compound  symmetry  case  method  remark  result
Cu2Zn0.667Mg0.333SiSe4  Pmn2_1  random solid solution  r²SCAN  -  average zinc–selenium nearest-neighbour (NN) separation 2.48 Å; average magnesium–selenium nearest-neighbour (NN) separation 2.57 Å
CdSe0.5Te0.5  P63mc  random alloy  r²SCAN+rVV10  -  average cadmium–selenium nearest-neighbour (NN) separation 2.66 Å; average cadmium–tellurium nearest-neighbour (NN) separation 2.81 Å
Cd0.233Mg0.767CN2  R-3m  random alloy  r²SCAN  -  average cadmium–nitrogen nearest-neighbour (NN) separation 2.35 Å; average magnesium–nitrogen nearest-neighbour (NN) separation 2.21 Å
MgxCu1−xWO4 (x = 0.875)  P2/c  random solid solution  r²SCAN  -  average magnesium–oxygen nearest-neighbour (NN) separation 2.10 Å; average copper–oxygen nearest-neighbour (NN) separation 2.08 Å
MgSi(P1−xAsx)2 (x = 0.75)  I-42d  random solid solution  r²SCAN  -  average magnesium–phosphorus nearest-neighbour (NN) separation 2.56 Å; average magnesium–arsenic nearest-neighbour (NN) separation 2.61 Å; average silicon–phosphorus nearest-neighbour (NN) separation 2.27 Å; average silicon–arsenic nearest-neighbour (NN) separation 2.35 Å
ZrxTh1−xGe2 (x = 0.5)  Cmcm  random solid solution  r²SCAN  -  average zirconium–germanium nearest-neighbour (NN) separation 2.99 Å; average thorium–germanium nearest-neighbour (NN) separation 3.09 Å
(HfxZr1−x)2CuSb3 (x = 0.75)  P-4m2  random solid solution  r²SCAN  -  average hafnium–copper nearest-neighbour (NN) separation 2.97 Å; average hafnium–antimony nearest-neighbour (NN) separation 2.97 Å; average zirconium–copper nearest-neighbour (NN) separation 3.00 Å; average zirconium–antimony nearest-neighbour (NN) separation 2.98 Å
GexSi1−xO2 (x = 0.619)  P4_2/mnm  random solid solution  r²SCAN  -  average germanium–oxygen nearest-neighbour (NN) separation 1.88 Å; average silicon–oxygen nearest-neighbour (NN) separation 1.80 Å
Mn3Ni0.5Cu0.5N  Pm-3m  random solid solution  r²SCAN  -  average manganese–nickel nearest-neighbour (NN) separation 2.74 Å; average manganese–copper nearest-neighbour (NN) separation 2.78 Å
VxNb1−xB2 (x = 0.25)  P6/mmm  random solid solution  r²SCAN  -  average vanadium–boron nearest-neighbour (NN) separation 2.39 Å; average niobium–boron nearest-neighbour (NN) separation 2.42 Å
PtxIr1−xS2 (x = 0.857)  P-3m1  random solid solution  r²SCAN+rVV10  -  average platinum–sulfur nearest-neighbour (NN) separation 2.39 Å; average iridium–sulfur nearest-neighbour (NN) separation 2.37 Å
Pb0.743Cd0.257Te  Fm-3m  random alloy  r²SCAN+rVV10  The semilocal gap was 0.16 eV narrower at other k-points than at the end members' valleys, so the gap is too wide by about that  average lead–tellurium nearest-neighbour (NN) separation 3.23 Å; average cadmium–tellurium nearest-neighbour (NN) separation 3.09 Å
SrxCa1−xTa2O6 (x = 0.25)  Pnma  random solid solution  r²SCAN  -  average strontium–oxygen nearest-neighbour (NN) separation 2.56 Å; average calcium–oxygen nearest-neighbour (NN) separation 2.49 Å
InP1−xSbx (x = 0.244)  F-43m  random solid solution  r²SCAN+rVV10  -  average indium–phosphorus nearest-neighbour (NN) separation 2.57 Å; average indium–antimony nearest-neighbour (NN) separation 2.77 Å
ScNbxTa1−xO4 (x = 0.65)  P2/c  random solid solution  r²SCAN  -  average niobium–oxygen nearest-neighbour (NN) separation 2.01 Å; average tantalum–oxygen nearest-neighbour (NN) separation 2.00 Å
BaMoxW1−xO4 (x = 0.65)  I4_1/a  random solid solution  r²SCAN  -  average molybdenum–oxygen nearest-neighbour (NN) separation 1.77 Å; average tungsten–oxygen nearest-neighbour (NN) separation 1.78 Å
(AgxCu1−x)2CdSiS4 (x = 0.125)  Pmn2_1  random solid solution  r²SCAN  -  average silver–sulfur nearest-neighbour (NN) separation 2.50 Å; average copper–sulfur nearest-neighbour (NN) separation 2.31 Å
Sc0.5Cr0.5N  Fm-3m  random alloy  r²SCAN  -  average scandium–nitrogen nearest-neighbour (NN) separation 2.19 Å; average chromium–nitrogen nearest-neighbour (NN) separation 2.13 Å
BaZrxTi1−xO3 (x = 0.905)  Pm-3m  random solid solution  r²SCAN  -  average zirconium–oxygen nearest-neighbour (NN) separation 2.10 Å; average titanium–oxygen nearest-neighbour (NN) separation 2.01 Å
MgxZn1−xTe (x = 0.244)  F-43m  random solid solution  r²SCAN+rVV10  -  average magnesium–tellurium nearest-neighbour (NN) separation 2.76 Å; average zinc–tellurium nearest-neighbour (NN) separation 2.64 Å
AgInxSc1−xO2 (x = 0.733)  R-3m  random solid solution  r²SCAN  -  average indium–oxygen nearest-neighbour (NN) separation 2.18 Å; average scandium–oxygen nearest-neighbour (NN) separation 2.13 Å
SrMoxCo1−xO3 (x = 0.5)  Pm-3m  random solid solution  r²SCAN+U  -  average molybdenum–oxygen nearest-neighbour (NN) separation 1.95 Å; average cobalt–oxygen nearest-neighbour (NN) separation 2.05 Å
Sc3.75Al0.25C3  I-43d  random solid solution  r²SCAN  -  average scandium–carbon nearest-neighbour (NN) separation 2.25 Å; average aluminum–carbon nearest-neighbour (NN) separation 2.03 Å
CaxSr1−xO (x = 0.892)  Fm-3m  random solid solution  r²SCAN  -  average calcium–oxygen nearest-neighbour (NN) separation 2.41 Å; average strontium–oxygen nearest-neighbour (NN) separation 2.49 Å
Cu2Zn0.75Mg0.25SiSe4  Pmn2_1  random solid solution  r²SCAN  -  average zinc–selenium nearest-neighbour (NN) separation 2.48 Å; average magnesium–selenium nearest-neighbour (NN) separation 2.58 Å
FeInO3  R-3c  random solid solution  r²SCAN+U  -  average iron–oxygen nearest-neighbour (NN) separation 2.07 Å; average indium–oxygen nearest-neighbour (NN) separation 2.17 Å
NixMg1−xWO4 (x = 0.125)  P2/c  random solid solution  r²SCAN+U  -  average nickel–oxygen nearest-neighbour (NN) separation 2.08 Å; average magnesium–oxygen nearest-neighbour (NN) separation 2.09 Å
CoxIr1−xAl (x = 0.5)  Pm-3m  random solid solution  r²SCAN  -  average cobalt–aluminum nearest-neighbour (NN) separation 2.51 Å; average iridium–aluminum nearest-neighbour (NN) separation 2.56 Å
NbxHf1−xB2 (x = 0.25)  P6/mmm  random solid solution  r²SCAN  -  average niobium–boron nearest-neighbour (NN) separation 2.49 Å; average hafnium–boron nearest-neighbour (NN) separation 2.49 Å
(GaxAl1−x)2O3 (x = 0.625)  C2/m  random solid solution  r²SCAN  -  average gallium–oxygen nearest-neighbour (NN) separation 1.93 Å; average aluminum–oxygen nearest-neighbour (NN) separation 1.87 Å
Sr(BixSb1−x)2O6 (x = 0.75)  P-31m  random solid solution  r²SCAN  -  average bismuth–oxygen nearest-neighbour (NN) separation 2.11 Å; average antimony–oxygen nearest-neighbour (NN) separation 2.00 Å
BaMoxZr1−xO3 (x = 0.5)  P4/mmm  random solid solution  r²SCAN+U  -  average molybdenum–oxygen nearest-neighbour (NN) separation 2.05 Å; average zirconium–oxygen nearest-neighbour (NN) separation 2.09 Å